Simulation summary

Compound  Space group  System  Method  Remark  Result
MnBi₂O₆  P3̄1m  on the lattice of MgBi2O6  r²SCAN+SOC  -  density of electronic states g(E) within roughly 0.2 eV on either side of the Fermi level 0.340 states/eV per atom; maximum local spin moment 2.983 μB; maximum absolute local orbital moment 0.019 μB
Cu₂CoAlO₄  P3̄m1  -  MS-PBEl  doubtful: it includes the strain energy of another functional's geometry  ΔE_f -1.50 eV atom⁻¹